Au-Ag compound AuAg3 in I4/mmm; DFT-PBEsol; cell volume per atom 17 Å3/atom